- HfRuSi (#189): r²SCAN Ru NQCC (absolute value) 38.6 MHz, max. NQR freq. (Ru) 11.5 MHz
- CuMgScZr (#99): r²SCAN Mg NQCC (absolute value) 3.49 MHz, max. NQR freq. (Mg) 1.05 MHz, electric field gradient V_zz at Zr -1.80 ×10²¹ V/m², Zr quadrupolar asymmetry parameter η_Q 0.00, Zr NQCC (absolute value) 7.65 MHz, max. NQR freq. (Zr) 2.29 MHz